Calculated properties

Calculations on a Si atom (in SiH3; bonded to 3 H, and to Cl of the surface) of reacted Si2H6 (split into SiH3 (on Si) and ClH3Si (with Cl from the slab, with no bond to the surface)) on Si(111), with one Cl on each top Si atom (coverage 0.87 per nm²) with r2SCAN+rVV10 (remark: other products may be lower) yield a Si–H bond length of 1.48 Å, an adsorbate–surface Si–Cl bond length of 2.06 Å and a perpendicular height above the outermost heavy atom of the adsorbate-free substrate of 3.3 Å.
Calculations on interstitial O near the interface of amorphous HfO2 on amorphous In3GaZn2O8 (4.3 Å into the amorphous In3GaZn2O8 from interface 2, bonded to 1 In + 2 O at charge +2, bonded to 3 In + 1 Zn at charge -2, Fermi level at the VBM of amorphous In3GaZn2O8, against O2 molecules) with r²SCAN (remark: one site in one model; not checked against measurements) yield a formation energy of the 0 charge state of 1.00 eV.
With r2SCAN on r2SCAN+rVV10 geometries, we obtain for a surface O atom (bonded to 2 La, and to Ta of the adsorbate; 0.2 Å above the adsorbate-free surface's top heavy atom) beside the adsorbed product of the step O-H* + TaCl5 → O-TaCl4* + HCl on hexagonal La2O3(0001) hydroxylated to 10.0 OH groups/nm² (areal coverage of 0.83 per square nanometer) (remark: one of several forms of this termination; the surface is metastable, as it has a lower form; the product may have lower forms) an O Bader charge (ground state) of -1.02 e.
Calculations on the band of the skeletal bend at Ti bonded to three N and three O (mixed with the motion of the slab's own bonds; 5 modes per cell) on TiN(111), with a full layer of O in the places of the next N (A_cell = 0.9 nm²) with GGA-PBEsol (remark: not checked against measurements; an idealized termination; less sure, as it couples to atoms that were held) yield an IR intensity per cell with the field normal to the surface of 0.0 km/mol.
Calculations on an In atom (with a share of the trapped electrons; neighbours O at 2.12, 2.18, 2.20 and 2.26 Å; nearest metal In at 2.92 Å; 3.71 Å from the defect) at interstitial H (charge -1; as a hydroxyl; nearest metals In at 2.5 Å, In at 2.5 Å, In at 2.5 Å, Ga at 2.9 Å and Ga at 3.1 Å) in a-InGaO (In:Ga = 1:2) with r2SCAN ΔSCF (remark: not checked against measurements; a learned potential made the glass; metals trap two of the electrons, and in HSE06 such forms are almost never as stable as charge +1; includes a lasting rearrangement of the glass; without the cell's charged background, about 0.2 eV higher per unit of positive charge) yield a XPS chemical shift ΔEb of the In 3d level relative to its mean in the defect-free film of -0.29 eV.
Calculations on the reaction AlH3(N(CH3)3)* → AlH3* + N(CH3)3* on Al/Rh-terminated RhAl(110) precovered with 15.8 Rh per nm² (lateral cell area: 1.01 nm²) with r2SCAN+rVV10//rev-vdW-DF2 (remark: the same calculation in rev-vdW-DF2 missed its lab check on clean surfaces' barriers; an adsorbed state may be short-lived; it may split as it lands; only an estimate, as no saddle converged) yield an Ea from the adsorbed reactant of 1.87 eV.
Calculations on Ir at a substitutional site (IrGe) in diamond-cubic germanium (N_defect = 1e20 cm^-3, charge state -1, free-carrier scattering omitted) with HSE06 (partly with r2SCAN force constants) + T-matrix and Boltzmann transport (remark: the same calculation in r2SCAN missed its lab check on dopants that give free carriers; rough, as its electronic state depends on the k-points; rough, as an atom is too loosely held to be harmonic; the force constants are rough) yield a decrease in the lattice contribution to the thermal conductivity at 300 K of 73 % and an additional thermal resistivity at 300 K of 41 m K/kW.
Calculations on the band of the bend of OH bonded to three Hf (mixed with the twist of NH2 bonded to two Hf; the lower in wavenumber of 2 such; one mode per cell) at the reacting site after the step N-H* + HfCl4 → N-HfCl3* + HCl on aminated monoclinic-phase HfO2(001) surface with 3.8 nm⁻² bridging NH2 plus 3.8 nm⁻² bridging OH (A_cell = 1.1 nm²) with GGA-PBEsol (remark: such values missed their lab check in r2SCAN+rVV10; the product may have lower forms) yield a harmonic vibrational frequency of 682 cm-1.
Calculations on gaseous CHFI (name: fluoroiodomethyl radical) with binary-encounter-Bethe (BEB) theory on G0W0 levels//ωB97X-D3(BJ) (remark: this method missed its lab check) yield a maximum total electron ionization cross section σ_max of 8.42 Å².
With rev-vdW-DF2, we obtain for SiH3SiH2 on I-precovered Mo(110) (5.3 I/nm²) (lateral cell area: 1.12 nm²) (remark: the layer rearranges into a higher form than its reference, and a lower one may exist; an adsorbate has partly split; an adsorbed state may be short-lived) a shortest interfacial Si–Mo bond, adsorbate Si to surface Mo of 2.47 Å, a shortest interfacial H–Mo bond, adsorbate H to surface Mo of 1.86 Å, a length of the longest Si-H bond within the adsorbed species of 1.89 Å and a length of the Si–Si bond in the adsorbed state of 2.83 Å.
Calculations on substitutional Sr on the Ga site (SrGa) in monoclinic gallia (6-fold O-coordinated Ga site, mean distance 2.00 Å, total magnetic moment 1 μB for q = +2 and 2 μB for q = +1) with DD-r2SCAN (remark: the same atoms are lower as another defect; the spin is unsure; may be a broken-symmetry spin state; the host also self-traps holes; such values missed their lab check) yield a vertical valence-band-to-defect transition energy, initial charge +2 of 2.31 eV.
With r²SCAN, we obtain for an O atom (neighbours Ga at 1.85 Å (which has 4 O), Ga at 1.91 Å (4 O), Ga at 2.05 Å (4 O); 2.38 Å from the defect) at an O vacancy holding two H (charge 0; as two H on metals; the missing O was bonded to 3 Ga and 1 Zn; nearest metals Ga at 1.7 Å, Ga at 2.0 Å, Ga at 2.4 Å, Zn at 2.7 Å and Ga at 3.5 Å) in amorphous In-Ga-Zn-O (In:Ga:Zn = 1:4:1) (remark: not checked against measurements; a learned potential made the glass; with the core hole its sign may differ) an initial-state O 1s core-level shift (CLS) from the mean O binding energy in the defect-free film of 0.60 eV and a change in the atom's initial-state O 1s binding energy on introducing the defect of 0.74 eV.
Calculations on an F atom (bonded to Si of the surface) of adsorbed atomic F on amorphous SiO2 with a surface Si-CH3 density of 4.1 nm⁻² (areal coverage of 0.69 per square nanometer) with r2SCAN ΔSCF on r2SCAN+rVV10 geometries (remark: not checked against measurements; one small patch, and a learned potential made the glass; at best metastable, as a reacted form is lower) yield a F 1s XPS chemical shift referenced to the F atom bonded to H in the free HF molecule of -3.58 eV, a F 1s CLS in the initial-state approximation, relative to F bonded to H in isolated HF molecules of -1.03 eV and a F 1s core-level shift minus its initial-state part, relative to F bonded to H in gas-phase HF of -2.55 eV.
With PBEsol on r2SCAN geometries, we obtain for vacancy-mediated Sn diffusion in Al3Ni2 (P-3m1, trigonal) (substitutional on the Al site, paired with V_Al) (remark: not checked against measurements; the host rearranges differently round the pair and the lone vacancy; in the lowest pair an atom of Ni has filled the Al vacancy and left its own site empty) a vacancy–solute binding energy, positive for attraction of 0.69 eV.
Calculations on an O atom (bonded to 2 Ga and 1 Zn; 2.74 Å from the defect) at an O vacancy (charge +2; the missing O was bonded to 1 Ga and 2 Zn; nearest metals Zn at 1.7 Å, Ga at 2.6 Å, Zn at 3.1 Å, Zn at 3.2 Å and Ga at 3.3 Å) in a-GaZnO (Ga:Zn = 1:2) with r²SCAN (remark: such values missed their lab check; a learned potential made the glass) yield a ¹⁷O C_Q of 3.21 MHz and a quadrupolar asymmetry of 0.84.
Calculations on interstitial La diffusion in cubic calcium difluoride (path: the lowest for long-range travel, charge +3) with GGA-PBEsol (remark: not checked against measurements) yield a lowest eigenvalue of the saddle-point elastic dipole tensor relative to the orientation-averaged ground state (positive for lattice expansion) of 5.7 eV, a middle principal value of the elastic dipole difference between the transition state and the orientational average of the ground state, positive for expansion of 10.1 eV and a max. principal value of the migration dipole tensor, transition state minus orientational average of the ground state (> 0 for expansion) of 11.6 eV.
Calculations on the ligand transfer F* + SOCl2 → Cl* + SOFCl, which hands Cl to a top Zr atom (originally bonded to 6 F) on (100) face of β-ZrF4 (A = 1.54 nm² per surface cell) with transition-state theory on ωB97M-V//r2SCAN+rVV10 (remark: r2SCAN+rVV10 missed its lab check on barriers; a higher saddle may lie on the way; a lower path may exist) yield a log10 r (r in s⁻¹ per free site) from the gas phase at 1 Torr, 250 °C of -2.4, a log10 r (r in s⁻¹ per free site) from the gas phase at 1 Torr, 350 °C of -2.0, a log10(k/s⁻¹) from the adsorbed state at 150 °C of -3.7, a log10(k/s⁻¹) from the adsorbed state at 250 °C of -0.6 and a log10(k/s⁻¹) from the adsorbed state at 350 °C of 1.6.
With HSE, we obtain for Ti on Zr's site next to interstitial O in monoclinic ZrO2 (P21/c) (charge +1, spin 1/2, about C1 symmetry, nucleus: Zr with 8 O at 2.10 to 2.37 Å, 2.2 Å from the atom with the most spin) (remark: the isotropic part lacks core polarization) an axial hyperfine parameter b of ⁹¹Zr (defined by A∥ = a + 2b) of -0.26 MHz.
Calculations on the reaction Ru(hfac)2(CO)2(g) + 11 Zn(C2H5)2(g) → Ru(s) + 11 Zn(g) + 25 C2H4(g) + 6 CO(g) + 12 HF(g) (hfac: hexafluoroacetylacetonate) with ωB97M-V with measured sublimation enthalpies (remark: this method missed its lab check) yield a reaction enthalpy ΔH at T = 298 K of 20.29 eV.
With r²SCAN, we obtain for the Si–Mg complex (SiAl–MgAl) in w-aluminium nitride (charge state 0) a N Bader charge (one atom, 1.1 Å from the defect center) of -2.35 e, a ⟨q_Bader⟩ over 2 N atoms at 2.4 Å from the defect centre of -2.38 e, a ⟨q_Bader⟩ over 2 N atoms at 2.6 Å from the defect centre of -2.37 e, an Al Bader charge (one atom, 2.6 Å from the defect center) of 2.40 e, a N Bader charge (one atom, 3.2 Å from the defect center) of -2.38 e and a ⟨q_Bader⟩ over 2 N atoms at 3.4 Å from the defect centre of -2.38 e.
Calculations on the protolytic cleavage of a ligand from WF6 by CH3C(O)OH yielding W(CH3C(O)O)F5 and HF in the gas phase with ωB97M-V//ωB97X-D3(BJ) (ωB97X-V for some structures) yield an Eckart transmission coefficient for the highest-energy transition state at 100 °C of 1, an Eckart transmission coefficient for the highest-energy transition state at 200 °C of 1, an Eckart transmission coefficient for the highest-energy transition state at 300 °C of 1 and an Eckart transmission coefficient for the highest-energy transition state at 400 °C of 1.
Calculations on Al_Pd antisite paired with an Pd interstitial in AlPd (P213, cubic) (lowest-energy configuration found) with r2SCAN + dilute-defect thermodynamics with r2SCAN vibrations (remark: not checked against measurements) yield a log10 of the equilibrium defect concentration per lattice site at 400 °C in the stoichiometric crystal of -25.0, a lg cd at thermal equilibrium, 400 °C, +0.2 at.% Al off stoichiometry, cd per lattice site of -20.9 and a lg cd at thermal equilibrium, 400 °C, +0.2 at.% Pd off stoichiometry, cd per lattice site of -29.0.
With RPBE on r2SCAN geometries, we obtain for interstitial Ir in amorphous Ta36Si14N50 (relaxed from the largest voids, site-averaged) (remark: not checked against measurements; a learned potential made the glass; the glass settled further at some sites; an estimate, as the glass settled further at some sites) an insertion energy relative to bulk Ir of 0.63 eV.
With r²SCAN, we obtain for interstitial Ni (Ni_i) in cassiterite (tin(IV) oxide) (+2 charge state with 2 unpaired e⁻) a separation between the nickel atom and each of its 2 nearest oxygen atoms of 1.91 Å, a Ni–O bond-stretching stiffness for each of the 2 O atoms closest to Ni of 11.6 eV/Å², a Ni–O distance (3rd to 6th nearest O atoms) of 2.14 Å, a radial force constant per pair for the 3rd to 6th shortest Ni–O distances of 1.8 eV/Å², a separation between the nickel atom and each of its 2 nearest tin atoms of 2.64 Å and a Ni–Sn bond-stretching stiffness for each of the 2 Sn atoms closest to Ni of 5.8 eV/Å².
With LAK on r2SCAN geometries, we obtain for an In atom (bonded to 6 O; 2.94 Å from the defect) at interstitial H (charge +1; as a hydroxyl; nearest metals Ga at 2.3 Å, In at 2.6 Å, Ga at 2.7 Å, In at 2.9 Å and In at 2.9 Å) in a-InGaO (In:Ga = 1:5) (remark: such values missed their lab check, which had only other elements; a learned potential made the glass) a ¹¹⁵In quadrupole coupling C_Q (eQV_zz/h) of 338 MHz.
With PBEsol ΔSCF on r2SCAN+rVV10 geometries, we obtain for a Cl atom (bonded to W) of intact adsorbed WOCl4 on bare Ir(111) slab (areal coverage of 0.98 per square nanometer) (remark: its lab check passed, but had no case like this; partly dissociated, with a bond stretched by over 18%; at best metastable, as a reacted form is lower; a charge-transfer final state, so the main line may lie higher) a Cl 2p3/2 BE (vs. EF, one-point calibration to experiment) of 198.14 eV.
With PBEsol on r2SCAN geometries, we obtain for interstitial Be in amorphous Ta4N (relaxed from the largest voids, site-averaged) (remark: not checked against measurements; a learned potential made the glass) an insertion energy relative to bulk Be of -0.77 eV.
With rev-vdW-DF2 with spin-orbit coupling, we obtain for a bilayer of H-MoSTe (S-Mo-Te from the bottom) on H-MoSTe (Te-Mo-S from the bottom) in AbA BcB stacking (stacking written from the bottom layer up, anion sites capitalized) (remark: not checked against measurements) a valence band maximum at the Γ point with respect to the top-surface vacuum level of -3.882 eV, a proportion of the valence-band-edge state localised in layer 1 from the bottom of 47 %, a proportion of the valence-band-edge state localised in layer 2 from the bottom of 53 %, a vacuum-aligned CBM at fractional position 0.56 along Γ→K (top-side vacuum reference) of -3.657 eV, a share of the CBM partial charge density in layer 1 from the bottom of 78 % and a share of the CBM partial charge density in layer 2 from the bottom of 22 %.
Calculations on Os solute in MoSi2 (moly disilicide) (I4/mmm, tetragonal) (rich limits from the elemental reference phases or the onset of spontaneous vacancy formation, neglecting secondary compound phases) with optB86b-vdW on r2SCAN geometries (remark: the same calculation in r2SCAN missed its lab check; may not be converged with the cell's size; this route is in doubt) yield a Mo-rich equilibrium activation enthalpy of diffusion via V_Mo, with its most stable site as the zero of energy of 9.34 eV and an activation energy for Mo-vacancy-mediated diffusion at equilibrium under Si-rich conditions, referenced to the most stable site of 7.96 eV.
Calculations on gaseous WCl4(NH2) (name: amidotetrachlorotungsten) with G0W0@ωB97X-D3(BJ)//ωB97X-D3(BJ) (remark: not checked against measurements) yield a binding energy of occupied level 19, counted from the highest, with levels of like energy grouped of 25.3 eV and a binding energy of occupied level 20, counted from the highest, with levels of like energy grouped of 27.6 eV.
With optB86b-vdW on r2SCAN geometries, we obtain for vacancy-mediated Mn diffusion in TaN (tantalum(III) nitride) (P-6m2, hexagonal) (at a N lattice site with a paired N vacancy, rich limits bounded by the pure elements or by spontaneously forming vacancies, no competing compounds included) (remark: the same calculation in r2SCAN missed its lab check; diffusion in real samples may be far faster) an activation energy of diffusion with equilibrium vacancies, Ta-rich of 5.29 eV and an activation energy of diffusion with equilibrium vacancies, N-rich of 7.96 eV.
With HISS, we obtain for interstitial-type O defect near the interface of an orthorhombic Hf0.5Zr0.5O2(100) layer on non-crystalline Al2O3 (0.6 Å into the orthorhombic Hf0.5Zr0.5O2 from interface 1, bonded to 1 Hf + 1 O + 1 Zr at charge 0, bonded to 2 Al + 1 Hf + 1 Zr at charge -2) (remark: one site in one model; the defect moves or rebonds away from this site; its depth differs with its charge; the same calculation in HSE06 missed its lab check) an effective correlation energy U for defect charge q = -1 of -0.99 eV.